First-principles data

- isolated ZrO₂(111) slab of 5 cation planes built from the cubic P4̄3m phase, H₂O uptake: 2 per 45 Å² per face: LDA on r²SCAN+rVV10 geometries (remark: the same calculation in r2SCAN+rVV10 missed its lab check; the film left that phase as it relaxed, and what it became depends on the search; the bare film was held to its symmetry) average adsorption energy E_ads per H₂O molecule, referenced to the clean slab (negative if favourable) -1.567 eV
- Pca2_1 Hf₀.₅Zr₀.₅O₂ (001) slab in vacuum (8 cation layers), slab with 2 O replaced per side in a 26 Å² cell (2 F per replaced atom), c as the polar axis, Hf planes alternating with Zr planes, positive/negative faces defined as cut: PBEsol on r²SCAN+rVV10 geometries (remark: not checked against measurements; the film left that phase as it relaxed, and what it became depends on the search; rough, as the bare film leaves this phase) energy of the exchange reaction between the bare film and HF, evolving H₂O, per O replaced by 2 F (negative if exothermic) -2.510 eV
- a free-standing (001) film of 6 cation layers cut from polar orthorhombic (Pca21) HfO2, polar axis c, with 1 × (O replaced by 2 Cl) on each face per 26 Å² cell, faces named by its polarization as cut: LDA on r²SCAN+rVV10 geometries (remark: not checked against measurements; the film left that phase as it relaxed, and what it became depends on the search; rough, as the bare film leaves this phase) energy of the exchange reaction between the bare film and HCl, evolving H₂O, per O replaced by 2 Cl (negative if exothermic) -1.174 eV